First-principles data

r²SCAN gives hexagonal AuLuP (#194) a net spin moment of 0.00 μB per atom.
r²SCAN gives hexagonal Mo3TlTe3 (#176) a net spin moment of 0.00 μB per atom.
r2SCAN+U predicts that monoclinic FeCuLa2O6 (#14) has a net spin moment of 0.00 μB per atom.
r2SCAN+U predicts that trigonal MnCoNiO6 (#149) (remark: the magnetic order is undecided) has a net spin moment of 0.22 μB per atom.
r2SCAN+U+rVV10 gives VBr3 (R-3c) a net spin moment of 0.50 μB per atom.
r2SCAN+rVV10 predicts that monoclinic RuPdF7 (#11) has a net spin moment of 0.00 μB per atom.
r2SCAN+U gives orthorhombic potassium nickel phosphate (KNiPO4) (#33) a net spin moment of 0.00 μB per atom.
r2SCANh gives hexagonal AgLuO2 (#194) a net spin moment of 0.00 μB per atom.
GGA-PBE gives orthorhombic NiTh2Te (#62) a net spin moment of 0.00 μB per atom.
r²SCAN predicts that Sr2FeRuO6 (P-1) has a net spin moment of 0.00 μB per atom.
r²SCAN gives monoclinic VNiSe2 (#13) a net spin moment of 0.00 μB per atom.
r2SCAN+U gives trigonal TaMnBiO6 (#149) a net spin moment of 0.00 μB per atom.